HSE12s run on lautite (CuAsS), point defect P_As, 1 in every 16 substituted finished: mean density of states in a window of roughly ±0.4 eV centred on E_F = 0.013 states/eV per atom
HSE06@PBE run on (100)-oriented orthorhombic ordered Ga0.5Al0.5N surface (space group Pca2_1), 13.6 Å thick layer finished: VBM depth below vacuum = 6.5 eV
r²SCAN+SOC run on trigonal ZrPtSe2Te2 (space group P3m1), point defect Cl_Se (next to 3 Zr), 1 in every 8 substituted (remark: doubtful: it includes the strain energy of another functional's geometry) finished: substitutional energy = -0.4 eV
rVV10 run on rhombohedral In3Se4 (space group R-3m), point defect Lu_In (6-fold site), 1 in every 12 substituted finished: lattice parameter along the a axis = 4.115 angstrom, length of lattice vector c = 38.31 angstrom, average distance from the dopant site to its 6 nearest neighbors = 2.857 angstrom, relative change in volume per atom = 1.125 %